Calculated properties

r²SCAN predicts that HgGa2Se2 in R-3m has a m*_DOS,e of 0.15 m_0, a density of states effective mass of holes mdh of 0.95 m_0, a smallest vertical gap to the next band up among states near the conduction band edge of 1.34 eV, a m*e along the lightest axis of 0.15 m_0, a heaviest principal electron mass of 0.16 m_0 and an energy separation between the CBM and the opposite-spin conduction band edge of 0.00 eV. r2SCAN+rVV10 predicts that aluminum arsenate in I41md has a m*_DOS,e of 0.35 m_0, a density of states effective mass of holes mdh of 1.40 m_0, a smallest vertical gap to the next band up among states near the conduction band edge of 2.82 eV, a m*e along the lightest axis of 0.33 m_0, a heaviest principal electron mass of 0.37 m_0 and an energy separation between the CBM and the opposite-spin conduction band edge of 0.00 eV. r2SCAN+rVV10 predicts that Bi(SO3)F in P21/m has a m*_DOS,e of 2.13 m_0, a density of states effective mass of holes mdh of 3.87 m_0, a smallest vertical gap to the next band up among states near the conduction band edge of 0.07 eV, a m*e along the lightest axis of 0.48 m_0, a heaviest principal electron mass of 2.83 m_0 and an energy separation between the CBM and the opposite-spin conduction band edge of 0.00 eV. r2SCAN+rVV10 predicts that ZnGe4(AsO4)6 in R-3 has a m*_DOS,e of 0.41 m_0, a density of states effective mass of holes mdh of 20.90 m_0, a smallest vertical gap to the next band up among states near the conduction band edge of 1.93 eV, a m*e along the lightest axis of 0.39 m_0, a heaviest principal electron mass of 0.43 m_0 and an energy separation between the CBM and the opposite-spin conduction band edge of 0.00 eV. r2SCAN+rVV10 predicts that AlTaO4 in I41md has a m*_DOS,e of 1.58 m_0, a density of states effective mass of holes mdh of 1.77 m_0, a smallest vertical gap to the next band up among states near the conduction band edge of 0.59 eV, a m*e along the lightest axis of 0.71 m_0, a heaviest principal electron mass of 2.43 m_0 and an energy separation between the CBM and the opposite-spin conduction band edge of 0.00 eV. r2SCAN+rVV10 predicts that magnesium hexafluorostannate in R-3 has a m*_DOS,e of 0.66 m_0, a density of states effective mass of holes mdh of 21.06 m_0, a m*e along the lightest axis of 0.64 m_0, a heaviest principal electron mass of 0.69 m_0, an energy separation between the CBM and the opposite-spin conduction band edge of 0.00 eV and a minimum splitting between the top two valence bands near the VBM of 0.00 eV. r2SCAN+rVV10 predicts that La3PaO7 in Cmcm has a m*_DOS,e of 17.40 m_0, a density of states effective mass of holes mdh of 4.13 m_0, a smallest vertical gap to the next band up among states near the conduction band edge of 0.01 eV, a m*e along the lightest axis of 5.05 m_0, an energy separation between the CBM and the opposite-spin conduction band edge of 0.00 eV and an energy separation to the next conduction band at the CBM of 0.34 eV. r2SCAN+rVV10 gives zinc orthoborate in Pnnm a m*_DOS,e of 0.39 m_0, a density of states effective mass of holes mdh of 1.92 m_0, a smallest vertical gap to the next band up among states near the conduction band edge of 1.47 eV, a m*e along the lightest axis of 0.35 m_0, a heaviest principal electron mass of 0.44 m_0 and an energy separation between the CBM and the opposite-spin conduction band edge of 0.00 eV. a calculation of effective masses (r2SCAN on HSE06's structure, without spin-orbit coupling) predicts that scandium carbodiimide in R-3c has a m*_DOS,e of 8.35 m_0, a density of states effective mass of holes mdh of 13.33 m_0, an average effective mass of holes of 2.50 m_0, a smallest vertical gap to the next band up among states near the conduction band edge of 0.00 eV, a m*e along the lightest axis of 0.96 m_0 and a heaviest principal electron mass of 4.69 m_0. a calculation of effective masses (r2SCAN on HSE06's structure, without spin-orbit coupling) gives Be2Si3CN4 in P21 a m*_DOS,e of 0.84 m_0, a density of states effective mass of holes mdh of 1.59 m_0, an average effective mass of holes of 1.12 m_0, a smallest vertical gap to the next band up among states near the conduction band edge of 0.01 eV, a m*e along the lightest axis of 0.37 m_0 and a heaviest principal electron mass of 0.77 m_0. r2SCAN, without spin-orbit coupling, at 300 K predicts that SrCu2GeSe4 in Ama2 has a m*_DOS,e of 0.97 m_0 and a density of states effective mass of holes mdh of 1.80 m_0. a calculation of effective masses (r2SCAN on HSE06's structure, without spin-orbit coupling) predicts that BaSm2O4 in Pnma has a m*_DOS,e of 0.74 m_0, a density of states effective mass of holes mdh of 3.75 m_0, an average effective mass of holes of 4.13 m_0, a smallest vertical gap to the next band up among states near the conduction band edge of 0.37 eV, a m*e along the lightest axis of 0.45 m_0 and a heaviest principal electron mass of 1.11 m_0. r²SCAN gives Ga(OH)2F in P21/c a m*_DOS,e of 0.44 m_0, a density of states effective mass of holes mdh of 25.18 m_0, a smallest vertical gap to the next band up among states near the conduction band edge of 2.07 eV, a m*e along the lightest axis of 0.41 m_0, a heaviest principal electron mass of 0.49 m_0 and an energy separation between the CBM and the opposite-spin conduction band edge of 0.00 eV. r2SCAN+rVV10 gives KTb2I7 in C2/m a m*_DOS,e of 4.01 m_0, a density of states effective mass of holes mdh of 10.09 m_0, a smallest vertical gap to the next band up among states near the conduction band edge of 0.01 eV, a m*e along the lightest axis of 2.58 m_0, a heaviest principal electron mass of 6.83 m_0 and an energy separation between the CBM and the opposite-spin conduction band edge of 0.00 eV. r2SCAN+rVV10, without spin-orbit coupling, at 300 K gives NaGaSe2 in I-42d a m*_DOS,e of 0.24 m_0 and a density of states effective mass of holes mdh of 0.67 m_0. a calculation of effective masses (r2SCAN on HSE06's structure, without spin-orbit coupling) predicts that eulytite (bismuth orthosilicate) has a m*_DOS,e of 6.36 m_0, a density of states effective mass of holes mdh of 2.71 m_0, an average effective mass of holes of 1.87 m_0, a smallest vertical gap to the next band up among states near the conduction band edge of 0.00 eV, a m*e along the lightest axis of 1.98 m_0 and a heaviest principal electron mass of 1.98 m_0.